Simulation summary

Q: What does DFT-r2SCAN give for GeHScY (space group I4/mmm, tetragonal)?
A: The volumetric mass density is 4.91 g/cc, the cohesive energy E_c is 4.39 eV/atom and the N(E_F) is 0.384 per eV per atom.